{"formula": "Ni", "sg": "Fm-3m", "case": "Ge migration by the vacancy mechanism, path: the lowest for long-range travel, on Ni's site, paired with a vacancy of Ni", "xc": "RPBE", "remark": "this method missed its lab check", "lowest principal value of the elastic dipole difference, saddle point minus orientation-averaged ground state (positive = expansive) [eV]": -0.5, "ΔP_2 (ΔP_1 ≤ ΔP_2 ≤ ΔP_3), principal values of the saddle-point elastic dipole minus the orientation-averaged ground-state dipole, positive = expansive [eV]": 0.3, "largest principal value of the saddle-point elastic dipole tensor relative to the orientationally averaged ground-state dipole tensor (positive for lattice expansion) [eV]": 7.1}
{"formula": "α-Al2O3", "case": "interstitial carbon (C(i)) diffusion, path: the lowest for long-range travel, charge +4", "xc": "r²SCAN", "remark": "depends on the cell's size; a rival form or path lies close; not checked against measurements", "lowest principal value of the elastic dipole difference, saddle point minus orientation-averaged ground state (positive = expansive) [eV]": -7.5, "ΔP_2 (ΔP_1 ≤ ΔP_2 ≤ ΔP_3), principal values of the saddle-point elastic dipole minus the orientation-averaged ground-state dipole, positive = expansive [eV]": 5.8, "largest principal value of the saddle-point elastic dipole tensor relative to the orientationally averaged ground-state dipole tensor (positive for lattice expansion) [eV]": 22.4}